Q: What does r²SCAN with a full core hole give for an O atom (neighbours Zn at 1.95 Å (which has 6 O), Ga at 1.95 Å (6 O), Zn at 2.00 Å (5 O), In at 2.17 Å (7 O)) in amorphous InGaZnO4 (a-InGaZnO4) (quenched sample no. 7, free of defects, convolved with a 1 eV broadening function, energies calibrated on the observed peak of ZnO) (remark: such values missed their lab check; a learned potential made the glass)?
A: The onset of the O K-edge absorption (where the cross-section reaches 0.25 Mb) is 532.24 eV, the centroid of the O K-edge absorption (over 528 to 548 eV) is 539.12 eV, the peak energy of the O K-edge absorption (1st of 3 peaks) is 534.2 eV, the peak energy of the O K-edge absorption (2nd of 3 peaks) is 539.4 eV and the peak energy of the O K-edge absorption (3rd of 3 peaks) is 546.2 eV.